First-principles data

When tetragonal P42/nmc Hf₀.₅Zr₀.₅O₂ (in-plane lattice fixed to the polar phase's (101) plane at +1% biaxial strain, most stable orientation of this phase, one Hf₁₆Zr₁₆O₆₄ special quasirandom structure) is calculated with HSE06 on r2SCAN+rVV10 geometries (remark: not checked against measurements), the theoretical energy gap is 5.9 eV.

When an ordered alloy with B substituting for 1 of 8 Si atoms in silicon (Si) (space group #227) (neutral Si₇B supercell, space group P4̄3m) is calculated with DFT (PBEsol), the average lattice constant a (per host unit cell) is 5.231 Å.

When an arsenic dopant on a zinc site in rhombohedral indium gallium zinc oxide (ZnInGaO₄) (space group #160) (each chemical potential set to the energy per atom of the pure element) is calculated with rev-vdW-DF2 with HSE06 band edges (remark: an unsure finite-size correction; not checked against measurements), the energy of defect formation with the Fermi level at the gap centre is -0.40 eV and the stable charge state q at midgap EF is 3 e.

When an extra Cu atom in organosilicate glass (SiCOH) with one methyl group to each Si (charge +1, Fermi level at mid-gap, mean over cells' lowest sites) is calculated with HSE06 on r2SCAN geometries (remark: not checked against measurements; the glass is a bond-switching model), the solution energy relative to a free copper atom is -1.22 eV.

When a free-standing 0.22 nm thick (0001) film of NbSi2 (space group P6222) (1 atomic layer, 300 K, current along [11-20]) is calculated with r2SCAN meta-GGA (remark: not checked against measurements; magnetic here, unlike the bulk, perhaps spuriously; another spin state competes), the ballistic conductance per unit width is 4.56 G₀/nm, the area-specific ballistic conductance G_bal/A is 1.61 ×10¹⁵ S/m², the bulk-normalized ballistic conductance per area is 4.50, the conductivity normalised by its bulk value at the same constant τ is 7.60 and the majority-spin fraction of the ballistic conductance is 38 %.

We ran HSE06 hybrid DFT on an erbium dopant on a germanium site in zincblende GeSi (space group #216) (remark: not converged with the cell's size; a charge may not be stable; not checked against measurements) and found that its full width at half maximum of the emission band at 300 K for electron capture at charge 0 is 0.29 eV.

When the vapor-phase conversion of TaCl₅ to Ta(N(CH₃)₂)Cl₄ by ligand exchange with SiH₃N(CH₃)₂ (byproduct SiH₃Cl) is calculated with ωB97X-D3(BJ), the ΔrS(298 K, 1 bar) is 1.3 J/(mol K) and the reaction zero-point energy change ΔE_ZPE is -0.2 kJ/mol.

When a surface Hf atom (bonded to 6 O; 0.9 Å below the adsorbate-free surface's top heavy atom) beside reacted SiMe3Cl (split into C3H9Si (on O) and Cl (on Hf)) on HfO₂(001) (monoclinic, clean surface) (surface coverage 0.95 nm⁻²) is calculated with PBEsol ΔSCF on r2SCAN+rVV10 geometries (remark: its lab check passed, but had no case like this; the surface is metastable, as it has a lower form; its calibration, in a metal, may not carry over; other products may be lower; less sure for a transition metal in a compound), the Hf 4f7/2 core-level binding energy (CLBE, from the surface's pre-adsorption vacuum level, aligned to one measured peak) is 21.77 eV.

When Be on In's site in InAl7N8 (space group Cm) (an ordered alloy, with the pure elements as reservoirs) is calculated with r2SCAN with HSE06 band edges (remark: not checked against measurements), the energy of defect formation with the Fermi level at the gap centre is -1.56 eV and the stable charge state q at midgap EF is -1 e.

When the surface reaction HCOOH(ads) + F(ads) → HCOO(ads) + HF(ads) on Ir(211) is calculated with harmonic transition-state theory on rev-vdW-DF2 (remark: this method missed its lab check on barriers; a lower minimum than the products' lies just after the saddle; the saddle is mainly another motion than the bond's breaking), the log₁₀(k_−1/s⁻¹), reverse step, per site with θ = 1 for each reacting adsorbate, T = 300 °C is 8.2.

When the reaction Si-O + HF → Si-F + H-O of one molecule with one Si-O bond in non-crystalline Zn₂SiO₄ (at one 1.64 Å bond of the attacked SiO4 unit, selected for low transition-state energy, the leaving O bound to 1 Si and 2 Zn at 108° and 125° from the bond) is calculated with transition-state theory on r2SCAN+rVV10 (remark: not checked against measurements; a learned potential made the glass; other bonds change too; the search is unsure in glasses with a metal; the molecule is no longer intact at the start; rough, as the saddle's unstable mode wasn't resolved; a higher saddle may lie on the way; no tunnelling or back reaction), the log10 of the rate constant in s⁻¹ from the pre-reaction complex at 400 °C is 8.2 and the log10 of the rate constant in s⁻¹ from the pre-reaction complex at 900 °C is 10.3.

We ran scalar-relativistic r2SCAN on the He + Cl system (two neutral atoms in free space) (lowest-energy state found, μ > 0 for Cl(δ+) polarity) and found that its permanent dipole moment (PDM) at R = 0.25 Å is 1.09 D, its permanent dipole moment (PDM) at R = 0.3 Å is 0.12 D, its permanent dipole moment (PDM) at R = 0.35 Å is 0.18 D, its permanent dipole moment (PDM) at R = 0.4 Å is 0.41 D, its permanent dipole moment (PDM) at R = 0.45 Å is 0.65 D and its permanent dipole moment (PDM) at R = 0.5 Å is 0.86 D.

When atomic B on the Al/Ni-terminated NiAl(110) surface (1.4 B atoms/nm², most stable site) is calculated with rev-vdW-DF2, the height of B relative to the top atomic plane of the clean surface is 0.51 Å, the nearest B–Ni separation is 1.86 Å, the nearest B–Al separation is 2.16 Å and the atoms-in-molecules (AIM) charge of boron is -1.10 e.

We ran ωB97M-V without VV10//ωB97X-D3(BJ) on gaseous Mo(CO)5(OH2) (name: aquapentacarbonylmolybdenum) and found that its dipole moment μ is 5.70 D.

When H + RhF₆ → HF + RhF₅ (abstraction, gas phase) is calculated with r2SCAN-D4//ωB97X-D3(BJ) (remark: the same calculation in ωB97M-V missed its lab check on transition metals' reaction enthalpies), the enthalpy of reaction at 298 K is -288.3 kJ/mol.

We ran r2SCAN+rVV10 on an anatase-based superlattice with TiO₂ and SnO₂ layers parallel to the (100) plane (1 and 1 cation planes in turn, stress-free, space group Pmma) (remark: not checked against measurements) and found that its ECoN(Ti) is 6, its greatest distance of any Ti atom from its ideal site is 0.12 Å and its greatest distance of any O atom from its ideal site is 0.19 Å.

When a top Ga atom (originally bonded to 3 F and 2 O) carrying 2 I (the surface has 2 F fewer) on (010) surface of fluorinated β-Ga₂O₃, 11.6 F atoms/nm² (cell area 1.37 nm²) is calculated with r2SCAN+rVV10 (remark: a state may be metastable; the surface is metastable, as it has a lower form), the Bader charge on Ga is 1.56 e, the total Bader charge on the ligands is -0.53 e, the outward atomic displacement of Ga is 0.13 Å, the minimum Ga-surface bond length is 1.83 Å and the remaining surface coordination of the Ga atom, ligands excluded is 2.

When HfCl4 adsorbed on a full inhibitor layer of bis(dimethylamino)dimethylsilane (bound by SiMe2(NMe2)2 + H* → SiC4H12N* + C2H7N; 0.7 per nm²) on methylated a-SiO₂ (SiOCH model) with 2.8 Si-CH₃ and 1.4 OH per nm² (supercell area of 1.45 nm²) is calculated with transition-state theory on ωB97M-V//r2SCAN+rVV10 (remark: not checked against measurements; one patch of a glass that a learned potential made; the slab may have a lower form; with estimated vibrations), the Arrhenius activation energy for molecular desorption (250 °C) is 0.42 eV, the log10 k_des (k_des in s⁻¹) for desorption of the intact molecule at 150 °C is 11.4, the log10 k_des (k_des in s⁻¹) for desorption of the intact molecule at 250 °C is 12.4 and the log10 k_des (k_des in s⁻¹) for desorption of the intact molecule at 350 °C is 13.0.

When B at the bcc Mo Σ11 (113)[11̄0] symmetric tilt boundary (A = 0.99 nm² per solute) is calculated with RPBE (remark: only its sign in r2SCAN was checked against measurements), the ΔW_sep per solute atom (Rice-Wang), solute at the most stable site of either fracture surface, negative for embrittlement is 0.84 eV.

We ran LAK on r2SCAN geometries on H-doped SnO₂ (P42/mnm, 3.12% of O sites substituted, 1.7×10²¹ cm⁻³) (periodic dopants in the neutral charge state, lattice vectors of the r2SCAN-relaxed undoped host, spin-orbit effects omitted) (remark: the same calculation in HSE06 missed its lab check) and found that its shift of the absorption onset to higher energy on filling the rigid bands of the undoped host with as many electrons is 1.776 eV, its optical mass m_opt of the unperturbed host bands filled to the same electron concentration is 0.454 mₑ and its ħω_p (unscreened, undoped host in the RBA, equal electron density) is 2.29 eV.

When the silicon vacancy on the (001)-oriented surface of C49-structured HfSi₂ terminated by both Hf and Si atoms (bulk-terminated surface) is calculated with RPBE (remark: not checked against measurements; this ideal face wouldn't be stable in equilibrium), the effective formation energy (stoichiometric bulk reference, 300 °C) is 0.91 eV.

When the reaction O-[C4H12NSi]* + MoO2Cl2 → O-MoOCl2(O[C4H12NSi])* at a full inhibitor layer of bis(dimethylamino)dimethylsilane (bound by SiMe2(NMe2)2 + H* → SiC4H12N* + C2H7N; 2.3 per nm²) on hydroxylated m-ZrO₂(1̄11), bridging OH coverage 4.5 nm⁻² (1.33 nm² surface unit cell, gas-phase pressure of 10 Pa) is calculated with transition-state theory on HSE06-D3(BJ)//r2SCAN+rVV10 (remark: not checked against measurements; from a constrained structure, not a true saddle; the product can fall back, so it assumes a further step that takes 1 s; the reference layer relaxed to a lower form; the top may be a constrained point on the way into the layer; with estimated vibrations), the log10 of the net rate per site in s⁻¹ at 250 °C, ignoring competing reactions is -15.9, the log10 of the net rate per site in s⁻¹ at 400 °C, ignoring competing reactions is -15.6 and the log10 of the net rate per site in s⁻¹ at 550 °C, ignoring competing reactions is -15.5.

We ran PBE0-D3(BJ)/SMD//B3LYP-D4 with no outer waters on the ligand-exchange equilibrium [B(OH)₄]⁻ + HF ⇌ [BF(OH)₃]⁻ + H₂O in water (remark: not checked against measurements, and ωB97M-V/SMD's mean absolute error on binding constants is 8.1 log units) and found that its log10 equilibrium constant (25 °C) is 10.1.

We ran r2SCAN+rVV10 on 4-atom Sn cluster on the Ti(0001) surface (most stable cluster geometry obtained, surface reaction not included) (remark: this method missed its lab check; the slab's magnetism may be an artefact) and found that its energy released per atom when isolated adatoms aggregate into the cluster (positive if exothermic) is 0.11 eV, its detachment energy of one atom to an isolated adatom is 0.14 eV, its cohesive energy per atom of the adsorbed cluster, including its bonding to the surface, vs. free atoms (positive = bound) is 4.42 eV and its dissociation energy into adsorbed 2-atom and 2-atom clusters is -0.04 eV.

When the reaction SiHOC(CF3)(CHC(CF3)(O))* → hfac* + SiH* on Ru(0001) (hfac: hexafluoroacetylacetonate) is calculated with harmonic transition-state theory on rev-vdW-DF2 (remark: this method missed its lab check on barriers), the log10 of the forward rate coefficient in s⁻¹ at 200 °C is 9.4, the log10 of the forward rate coefficient in s⁻¹ at 300 °C is 10.0, the log10 of the forward rate coefficient in s⁻¹ at 400 °C is 10.4 and the log₁₀(k_−1/s⁻¹), reverse step, per site with θ = 1 for each reacting adsorbate, T = 300 °C is 8.7.

When the Ruddlesden–Popper (RP) compound Sr₅Ti₄O₁₃ ((001) film at +3% biaxial strain, space group Cmc21, the ideal Ruddlesden-Popper cell's axes a ≤ b, single domain at 0 K and fixed strain) is calculated with DFT-LDA (remark: the same calculation in r2SCAN+rVV10 missed its lab check; the cell is polar, so this may be a frozen ferroelectric's response), the out-of-plane dielectric constant between fields of ±1 MV/cm is 29.2, the P_ind normal to the film (E = 1 MV/cm) is 2.50 μC/cm² and the stored energy density at an out-of-plane field of 1 MV/cm is 1.25 J/cm³.

We ran ωB97M-V//ωB97X-D3(BJ) on the unimolecular decomposition AlCl₂(OCH₂CF₃)⁻ → Cl⁻ + AlCl(OCH₂CF₃) in vacuum (remark: not checked against measurements) and found that its D(0 K) is 2.67 eV.

We ran r2SCAN+rVV10 on a rutile cell of 16 TiO₂ formula units with 2 Ti replaced with Al and 1 O atom removed (lowest-energy arrangement considered, -1% biaxial epitaxial strain, (101) film, SG P1) (remark: not checked against measurements; the rutile cell can't hold a distortion that may lower it; for one orientation of the dopants) and found that its fraction of O character at the top of the valence band is 0.98, its normalized projection of the CBM onto Ti atoms is 0.95 and its normalized projection of the CBM onto O atoms is 0.05.

When gaseous BCl2(NMe3) (name: dichloro(trimethylamine)boron) is calculated with ωB97X-D3(BJ), the zero-point vibrational energy is 3.574 eV.

We ran ωB97M-V//ωB97X-D3(BJ) on gaseous NHSiMe3 (name: trimethylsilylaminyl radical) and found that its cation energy change on optimisation from the neutral molecule's geometry (cation isomerises) is -4.25 eV and its E(anion, optimized) − E(anion, neutral geometry) is -0.42 eV.

We ran r2SCAN+rVV10 on wurtzite Al₀.₇₅Sc₀.₂₅N with 4.17% Ca and 4.17% Zr on the cation sublattice (σ = 0, Al₃₂Sc₁₂Zr₂Ca₂N₄₈ SQS (one configuration), lowest path found for P reversal of 48 f.u., no constraint on the path) and found that its saddle-point volume per cation site is 23.41 Å^3, its ratio of lattice constants c/a at the transition state is 1.488 and its theoretical energy gap (at the transition state) is 2.9 eV.

We ran optB88-vdW//r2SCAN+rVV10 on the reaction Si2Cl6 → Si(SiCl3)Cl2* + Cl* at a full inhibitor layer of (dimethylamino)trimethylsilane (bound by SiMe3(NMe2) → SiC5H14N* + ½ H2; 2.0 per nm²) on clean tungsten (110) surface (supercell area of 1.48 nm²) (remark: not checked against measurements; other bonds change too; the inhibitors move aside, over an unknown barrier) and found that its energy change of reaction from isolated reactants to adsorbed products is -3.31 eV.